DFT results

At the GGA-PBEsol level, a gallium dopant on a silicon site in olivine-type Mn₂SiS₄ [Pnma] (on 1 of 4 sublattice sites) (remark: not the ground state) shows a lattice parameter a of 12.48 Å, a length of lattice vector b of 7.236 Å, a unit-cell edge length c of 5.878 Å, a doped-site bond distance d_avg, averaged over the 4 nearest neighbours of 2.272 Å and a relative variation of the volume per atom of -0.904 %.

According to rVV10, a neutral missing gallium atom (site 4 of 4) in ordered GaTe₀.₂₅Se₀.₇₅ [P3m1] (cell size N_atoms = 32) has an average outward breathing displacement of the defect's nearest neighbours of -0.269 Å and a largest displacement magnitude among host-lattice atoms of 1.268 Å.

At the GGA-PBE level, a Fe2P-type Pt₂Ge(10-10) slab [P-62m] (5.9 Å thin film) (remark: doubtful: it includes the strain energy of another functional's geometry) shows a surface energy σ of 1.4 J m-2.

According to GGA-PBEsol, a neutral missing tantalum atom in ordered Ta₀.₅Nb₀.₅Co₂ [F-43m] (24-atom simulation cell, with respect to the elemental phases) has an E_form of 2.6 eV.